With HSE, we obtain for a (100)-oriented surface of calcium fluorotitanate (CaTiF6) in C2/m (8.2-Å-thick slab) a calculated E_gap of 7.12 eV.
Calculations on CdIn2SnAs4 in I-42m with GGA-PBEsol yield a calculated E_gap of 0.00 eV.
Calculations on a slab model of the (0001) surface of MgFe6Ge4 (≈13-Å-thick layer, indices in the ordered crystal's lattice basis) with PBEsol+DMFT yield a calculated E_gap of 0.00 eV.
With optB86b-vdW, we obtain for the (110) MgHfIr2 surface in P4/mmm (11.4-Å-thick slab) a calculated E_gap of 0.00 eV.